[HSE06 on r²SCAN geometries] InGaZnO₄ in the amorphous state, O atom (bonded to 2 In and 1 Ga; to 2 In and 2 Ga without the defect; 3.28 Å from the defect) at an O vacancy holding one H (charge +1; as H on metal; the missing O was bonded to 1 Ga and 3 Zn; nearest metals Zn at 1.8 Å, Zn at 1.9 Å, Zn at 2.6 Å, Ga at 3.0 Å and In at 3.4 Å) (remark: such values missed their lab check; a learned potential made the glass): quadrupole coupling C_Q of ¹⁷O = 4.49 MHz